- La₄O₈Pt₃ (I4/mmm, #139): MGGAC density of states within about 0.4 eV of the Fermi level 0.188 states/eV per atom